Task: estimate the r²SCAN result for rhombohedral Zn$_{9}$Sc$_{2}$Y (R$\bar{3}$m, No. 166).
Answer: mean Bader charge on yttrium atoms 1.62 e, mean Bader charge on scandium atoms 1.48 e and mean Bader charge on zinc atoms -0.51 e

Task: estimate the r²SCAN result for orthorhombic WMg$_{3}$N$_{3}$ (Cmcm, No. 63).
Answer: electric field gradient V$_{zz}$ at W -72.7 ×10²¹ V/m² and W-site field-gradient asymmetry parameter 0.44

Task: estimate the r²SCAN result for trigonal GaPdNiLa (P$\bar{3}$m1, No. 164).
Answer: Ni–Ga nearest-neighbor distance 2.52 Å, Pd–Ga nearest-neighbor distance 2.57 Å and La–Ni nearest-neighbor distance 2.72 Å

Q: What does r²SCAN give for hexagonal Sn$_{2}$Sc$_{6}$As (P$\bar{6}$2m, No. 189)?
A: The D(E$_{F}$) with spin-orbit interaction is 0.86 per eV per atom.

Task: estimate the r²SCAN result for tetragonal SnPdNiLaSb (P4/nmm, No. 129).
Answer: bulk modulus K 104 GPa

Task: estimate the r²SCAN result for monoclinic RhScBi$_{2}$O$_{6}$ (P2$_{1}$/c, No. 14).
Answer: mean Bader charge on bismuth atoms 1.94 e, mean Bader charge on scandium atoms 2.08 e, mean Bader charge on rhodium atoms 1.36 e and mean Bader charge on oxygen atoms -1.22 e

Task: estimate the r²SCAN result for monoclinic PdLaGe$_{3}$ (P2/m, No. 10).
Answer: ρλ along the worst axis 53.7 ×10⁻¹⁶ Ω m²

Task: estimate the r²SCAN+U result for monoclinic TiCrCsF$_{6}$ (C2, No. 5).
Answer: effective mass of electrons 10.00 m₀

Task: estimate the r²SCAN result for Ba3In3Ga (C2/m).
Answer: shear modulus 14.5 GPa, Young's modulus of elasticity 36.9 GPa, Poisson ratio (ν) 0.27, density 5.39 g cm⁻³, inverse volume compressibility 26.5 GPa and A^U 1.5

Q: What does r²SCAN+rVV10 give for monoclinic Bi$_{2}$PbFr$_{2}$ (C2/m, No. 12)?
A: The ΔH$_{f}$ is -0.39 eV/atom.

Task: estimate the r²SCAN+rVV10 result for SnSbS2Cl (P21/m, no. 11).
Answer: calculated minimum direct band gap 1.35 eV and calculated band gap including spin-orbit coupling 1.21 eV

Q: What does r²SCAN give for tetragonal In$_{2}$Zn$_{2}$Ba (I4/mmm, No. 139)?
A: The Im ε$_{inter}$ at ħω = 0.5 eV is 31, the Im ε$_{inter}$ at ħω = 0.75 eV is 22, the Im ε$_{inter}$ at ħω = 1 eV is 19, the Im ε$_{inter}$ at ħω = 1.25 eV is 19, the Im ε$_{inter}$ at ħω = 1.5 eV is 18 and the Im ε$_{inter}$ at ħω = 2 eV is 21.